compound	symmetry	case	functional	remark	result
Y8SiTe3Se3	R-3m, No. 166	-	r2SCAN+SOC	-	density of states within about 0.4 eV of the Fermi energy 0.429 states/eV per atom
full-Heusler ScPd2Sn	-	(1 1 0)-oriented surface, 11.5 Å thick film	DFT-r2SCAN	-	average distance from each atom to its closest neighbor 2.758 Å; separation of the film's two opposite outermost atomic planes 9.379 Å; minimum atomic pair distance r_min 2.692 Å
MnCo2Al	Fm-3m	(110) surface, 4.0 Å film	DFT (LDA)	-	total magnetic moment per atom 1.1 Bohr magnetons per atom
Cu4TiTe4	I-42m, No. 121	neutral Cu antisite on the Ti site, 36-atom supercell	r2SCAN+D3(BJ)	-	calculated largest energy gap near the Fermi level 0.578 eV; calculated energy gap between occupied and unoccupied states 0.000 eV
Y3Sc2InN6	P4mm, No. 99	-	DFT-HSE06	-	calculated largest energy gap near the Fermi level 1.253 eV; calculated energy gap between occupied and unoccupied states 1.253 eV
MoPd12Sn3	P4/mmm, No. 123	Pb on the Sn site (site 1 of 2), substitution level 1/6	DFT-r2SCAN	-	lattice parameter a 3.984 Å; cell parameter along the c axis 15.98 Å; average distance from the impurity site to the 12 nearest atoms 2.857 Å; volumetric strain based on volume per atom 0.667 %
In4AlN5	I-4m2	(100) surface, 6.9 Å film	DFT (LDA)	doubtful: it includes the strain energy of another functional's geometry	surface energy σ 1.7 J/m2
CdSn4Se5	I4	neutral Se vacancy (next to 1 Cd and 5 Sn), 30-atom cell, from the pure elements	DFT-PBEsol	-	ΔEf 1.8 eV